DFT results

r2SCAN meta-GGA run on CuInO6Te in P42nm, No. 102 finished: total magnetic moment per atom = 0.00 μB per atom
r2SCAN+rVV10 run on AgBa6N2 in C2/m, No. 12 finished: total magnetic moment per atom = 0.03 μB per atom
r2SCAN meta-GGA run on GdO16V4Y3 in C222, No. 21 finished: total magnetic moment per atom = 0.29 μB per atom
r2SCAN+U+rVV10 run on CsI6PbV in P1, No. 1 finished: total magnetic moment per atom = 0.22 μB per atom
r2SCAN meta-GGA run on Ba4LaIn5 in P4/mmm finished: total magnetic moment per atom = 0.00 μB per atom
r2SCAN meta-GGA run on AsMnNi in Pnma, No. 62 finished: total magnetic moment per atom = 1.33 μB per atom
r2SCAN meta-GGA run on Ba3InO9Ru2 in P63/mmc, No. 194 finished: total magnetic moment per atom = 0.00 μB per atom
r2SCAN meta-GGA run on Eu4K2Na2O13Ta2 in C2/c, No. 15 finished: total magnetic moment per atom = 1.04 μB per atom
r2SCAN+U run on Cs2AgPuI6 in C2/m finished: total magnetic moment per atom = 0.00 μB per atom
r2SCAN+U+rVV10 run on KTlFe2Cl8 in C2/m finished: total magnetic moment per atom = 0.00 μB per atom
r2SCAN meta-GGA run on Ni4PtTa in F-43m, No. 216 finished: total magnetic moment per atom = 0.14 μB per atom
r2SCAN+rVV10 run on Cs3PuSe6Y2 in C2/m, No. 12 finished: total magnetic moment per atom = 0.42 μB per atom
r2SCAN meta-GGA run on CuF5In in C2/c, No. 15 finished: total magnetic moment per atom = 0.00 μB per atom
r2SCAN meta-GGA run on CNSc6Zn2 in Fm-3m, No. 225 finished: total magnetic moment per atom = 0.10 μB per atom
r2SCAN meta-GGA run on N3NpRa2 in Cmme, No. 67 finished: total magnetic moment per atom = 0.00 μB per atom
r2SCAN+rVV10 run on Ba3O7Ru2 in Cmmm, No. 65 finished: total magnetic moment per atom = 0.35 μB per atom
r2SCAN meta-GGA run on PtTa2V in Ama2, No. 40 finished: total magnetic moment per atom = 0.00 μB per atom
r2SCAN+rVV10 run on CaNa2Te4U in P2/m, No. 10 finished: total magnetic moment per atom = 0.25 μB per atom
r2SCAN+rVV10 run on Co(C4H6N8)(N3)2 in P-1 finished: total magnetic moment per atom = 0.00 μB per atom
r2SCAN+U run on CoO6Sr2Tc in P-1, No. 2 finished: total magnetic moment per atom = 0.00 μB per atom
r2SCAN meta-GGA run on FeGe3Y in Cmcm, No. 63 finished: total magnetic moment per atom = 0.00 μB per atom
r2SCAN meta-GGA run on Al3Co5 in Cmmm, No. 65 finished: total magnetic moment per atom = 0.75 μB per atom
r2SCAN meta-GGA run on FeNbPt4 in C2/m, No. 12 finished: total magnetic moment per atom = 0.54 μB per atom
r2SCAN meta-GGA run on Ni6Co3S8 in Imm2 finished: total magnetic moment per atom = 0.11 μB per atom